Simulation summary

TaNbS6 [Pm] by PBE => mean atomic volume 20 A^3/atom